First-principles data

Compound	Symmetry	System	Theory	Depth of the defect donor level below the conduction band edge (DD-RSH-CAM functional) [eV]	E_A − E_VBM of the defect (DD-RSH-CAM) [eV]	Distance of the deepest charge transition level from the closer band edge, calculated with DD-RSH-CAM [eV]
Cd4Te6O13Cl6	P-1	As interstitial	the study of a defect in DD-RSH-CAM (with r2SCAN+rVV10's lattice and size correction)	2.71	3.15	2.71
uzonite (As4S5)	-	Li interstitial	the study of a defect in DD-RSH-CAM (on r2SCAN+rVV10's structures)	0.32	2.63	0.32